DFT results

* gaseous InMe(NEtMe), name: (ethylmethylamido)(methyl)indium: ωB97M-V without VV10//ωB97X-D3(BJ) permanent dipole moment 0.29 D
* gaseous IrH2, name: iridium dihydride: ωB97M-V without VV10//ωB97X-D3(BJ) permanent dipole moment 2.06 D
* Br + Ru system (two neutral atoms in free space), most stable electronic state found, plus sign indicates excess positive charge on the Ru side: scalar-relativistic r2SCAN μ(R = 2.2 Å) 3.34 D
* gaseous [CaH2]2: PBE0-D3(BJ) permanent dipole moment 10.24 D, energy of the highest-lying occupied molecular orbital -5.22 eV, computed HOMO/LUMO gap, ΔE_H-L 3.31 eV, zero-point energy (ZPE) 53.7 kJ/mol, standard entropy S° at 298 K 285 J/(mol K), harmonic vibrational frequency of the most intense IR band 1099 cm⁻¹
* gaseous GaH3(SMe2), name: (dimethyl sulfide)trihydridogallium: ωB97M-V without VV10//ωB97X-D3(BJ) permanent dipole moment 4.37 D
* gaseous AlF2: ωB97X-D3(BJ) total dipole moment 1.82 D
* gaseous CH3N(CH3)SiH2OSiH2OH: ωB97X-D3(BJ) total dipole moment 0.77 D
* Ne + Mn system (two neutral atoms in free space), most stable electronic state found, plus sign indicates excess positive charge on the Mn side: scalar-relativistic r2SCAN μ(R = 0.9 Å) -2.82 D, μ(R = 1 Å) -2.61 D, μ(R = 1.1 Å) -2.21 D, μ(R = 1.2 Å) -1.84 D, μ(R = 1.3 Å) -1.60 D, μ(R = 1.4 Å) -3.48 D
* gaseous Te(SiH3)2, name: bis(silyl)tellurium: ωB97M-V without VV10//ωB97X-D3(BJ) permanent dipole moment 0.59 D
* gaseous YF2, name: yttrium difluoride: ωB97M-V without VV10//ωB97X-D3(BJ) permanent dipole moment 2.86 D
* As + Ag system (two neutral atoms in free space), most stable electronic state found, plus sign indicates excess positive charge on the Ag side: scalar-relativistic r2SCAN μ(R = 1.4 Å) 0.54 D, μ(R = 1.5 Å) 0.97 D, μ(R = 1.6 Å) 1.34 D, μ(R = 1.8 Å) 1.90 D, μ(R = 2 Å) 2.24 D, μ(R = 2.2 Å) 2.41 D
* gaseous Si3H8: ωB97X-D3(BJ) total dipole moment 0.11 D
* an isolated pair of neutral P and Nb atoms, lowest electronic state found, positive if the Nb end is positive: scalar-relativistic r2SCAN μ(R = 0.5 Å) 4.28 D, μ(R = 0.6 Å) 4.75 D, μ(R = 0.7 Å) 3.76 D, μ(R = 0.8 Å) 2.48 D, μ(R = 0.9 Å) 1.81 D, μ(R = 1 Å) 1.19 D
* gaseous Co2(C8H12O)(CO)6 (C8H12O has SMILES C#CC1(O)CCCCC1), from the crystal with space group P-1, 4 formula units per primitive cell: rev-vdW-DF2 permanent dipole moment 3.12 D, mean bond length ⟨d(Co–C)⟩ 1.855 Å, mean bridged Co-Co distance 2.463 Å
* As + Rb system (two neutral atoms in free space), most stable electronic state found, plus sign indicates excess positive charge on the Rb side: scalar-relativistic r2SCAN μ(R = 2.2 Å) 7.20 D, μ(R = 2.4 Å) 7.58 D, μ(R = 2.6 Å) 8.50 D, μ(R = 2.8 Å) 9.38 D
* Mg + Ag system (two neutral atoms in free space), most stable electronic state found, plus sign indicates excess positive charge on the Ag side: scalar-relativistic r2SCAN μ(R = 0.5 Å) 1.03 D, μ(R = 0.6 Å) 0.82 D, μ(R = 0.7 Å) 1.15 D, μ(R = 0.8 Å) 1.73 D, μ(R = 0.9 Å) 2.04 D, μ(R = 1 Å) 0.13 D
* gaseous BH2Me, name: methylborane: ωB97M-V without VV10//ωB97X-D3(BJ) permanent dipole moment 0.66 D
* gaseous TiCl2(OtBu), name: (tert-butoxo)dichlorotitanium: ωB97M-V without VV10//ωB97X-D3(BJ) permanent dipole moment 4.13 D
* gaseous [FeCl3]2: PBE0-D3(BJ) (remark: a ground state's spin is unsure) permanent dipole moment 0.01 D, energy of the highest-lying occupied molecular orbital -9.32 eV, computed HOMO/LUMO gap, ΔE_H-L 4.48 eV, zero-point energy (ZPE) 23.0 kJ/mol, standard entropy S° at 298 K 484 J/(mol K), harmonic vibrational frequency of the most intense IR band 474 cm⁻¹
* gaseous TiF2, name: titanium difluoride: ωB97M-V without VV10//ωB97X-D3(BJ) permanent dipole moment 2.21 D
* an isolated pair of neutral Ga and Y atoms, lowest electronic state found, positive if the Y end is positive: scalar-relativistic r2SCAN μ(R = 0.7 Å) 3.77 D, μ(R = 0.8 Å) 4.09 D, μ(R = 0.9 Å) 4.39 D, μ(R = 1 Å) 6.41 D, μ(R = 1.1 Å) 6.51 D, μ(R = 1.2 Å) 6.56 D
* gaseous ZrH3(SH), name: trihydrido(sulfanyl)zirconium: ωB97M-V without VV10//ωB97X-D3(BJ) permanent dipole moment 0.69 D
* gaseous TiF4(PMe3), name: tetrafluoro(trimethylphosphine)titanium: ωB97M-V without VV10//ωB97X-D3(BJ) permanent dipole moment 6.22 D
* gaseous ZrH3, name: zirconium trihydride: ωB97M-V without VV10//ωB97X-D3(BJ) permanent dipole moment 1.21 D
* gaseous InF3(NCMe), name: (acetonitrile)trifluoroindium: ωB97M-V without VV10//ωB97X-D3(BJ) permanent dipole moment 9.75 D
* gaseous Hf(OSi(OH)(OSiH3)2)(CH3)2Cp: ωB97X-D3(BJ) total dipole moment 1.32 D
* gaseous MgCp2(NCMe), NCMe: acetonitrile: PBE0-D3(BJ) permanent dipole moment 7.91 D, energy of the highest-lying occupied molecular orbital -5.47 eV, computed HOMO/LUMO gap, ΔE_H-L 4.68 eV, zero-point energy (ZPE) 560.7 kJ/mol, standard entropy S° at 298 K 526 J/(mol K), harmonic vibrational frequency of the most intense IR band 781 cm⁻¹
* Mg + Os system (two neutral atoms in free space), most stable electronic state found, plus sign indicates excess positive charge on the Os side: scalar-relativistic r2SCAN μ(R = 0.25 Å) 2.25 D, μ(R = 0.3 Å) 1.70 D, μ(R = 0.35 Å) 1.50 D, μ(R = 0.4 Å) 0.47 D, μ(R = 0.45 Å) -1.03 D, μ(R = 0.5 Å) 1.22 D
* gaseous Mo(CH3)F4: ωB97X-D3(BJ) total dipole moment 1.88 D
* gaseous CN, name: cyano radical: ωB97M-V without VV10//ωB97X-D3(BJ) permanent dipole moment 1.55 D
* Sc + Pd system (two neutral atoms in free space), most stable electronic state found, plus sign indicates excess positive charge on the Pd side: scalar-relativistic r2SCAN μ(R = 1.2 Å) -4.39 D, μ(R = 1.3 Å) -4.20 D, μ(R = 1.4 Å) -0.86 D, μ(R = 1.5 Å) -1.02 D, μ(R = 1.6 Å) -1.14 D, μ(R = 1.8 Å) -1.43 D
* Nb + Ta system (two neutral atoms in free space), most stable electronic state found, plus sign indicates excess positive charge on the Ta side: scalar-relativistic r2SCAN μ(R = 1.4 Å) -0.06 D, μ(R = 1.5 Å) 0.02 D, μ(R = 1.6 Å) -2.20 D, μ(R = 1.8 Å) -1.98 D, μ(R = 2 Å) -1.98 D